Task: estimate the r2SCAN meta-GGA result for monoclinic CoFeY2O6 [#14].
Answer: net magnetic moment 0.50 μB/atom

Q: What does DFT (PBEsol) give for a 2D form of chromic chloride (+2% equibiaxial in-plane strain)?
A: The net magnetic moment is 0.75 μB/atom.

Task: estimate the DFT (PBE) result for cubic InTi3N4 [#221] (using the Hf3InN4 cell parameters).
Answer: net magnetic moment 0.00 μB/atom

Q: What does WC give for MnVAsP [P3m1]?
A: The net magnetic moment is 0.39 μB/atom.

Q: What does DFT (PBE) give for cubic IrSrBa2O6 [#225] (remark: not the ground state)?
A: The net magnetic moment is 0.24 μB/atom.

Task: estimate the r2SCAN meta-GGA result for monoclinic Ni3NaCs2F12 [#12].
Answer: net magnetic moment 0.06 μB/atom

Task: estimate the DFT (PBE) result for monoclinic Pt3MnO8 [#12] ((001)-plane biaxial strain: +1.5%).
Answer: net magnetic moment 0.25 μB/atom

Q: What does PBE+D3(BJ) give for hexagonal ReMo3S8 [#187]?
A: The net magnetic moment is 0.02 μB/atom.

Q: What does HSE06 hybrid DFT give for trigonal Mn2CdTe3 [#156] ([0001] axis strained uniaxially by -2%)?
A: The net magnetic moment is 0.00 μB/atom.

Q: What does DFT (PBE) give for CoSnN2 [P3m1]?
A: The net magnetic moment is 0.46 μB/atom.

Q: What does DFT (PBE) give for rhombohedral Cr2LaBO6 [#155] (shear strain of +2.25% between the [1-100] and [0001] directions)?
A: The net magnetic moment is 0.00 μB/atom.

Task: estimate the r2SCAN meta-GGA result for hexagonal CuAl2Co [#187].
Answer: net magnetic moment 0.20 μB/atom